DFT results

At the optB88-vdW//rev-vdW-DF2 level, Rh(cyclo[CCH2CH2CHCHCH2CH2CH]) adsorbed on Rh(211) precovered with 15.0 O atoms per nm² (A = 1.07 nm²) (remark: the same calculation in rev-vdW-DF2 missed its lab check on clean surfaces; the surface itself rearranges; the search may have missed a lower arrangement of the layer; the clean surface was searched harder than the layer) shows a ΔE_ads relative to the clean surface (positive = weaker adsorption) of 1.30 eV.
According to rev-vdW-DF2, CH3CH2OH on the dmpd-covered Ru(0001) surface (1.3 dmpd nm⁻²) (1.59 nm² cell, dmpd: 2,4-dimethylpentadienyl) (remark: this method missed its lab check on clean surfaces; the clean surface's cell may differ in width) has a ΔE_ads relative to the clean surface (positive = weaker adsorption) of 0.14 eV.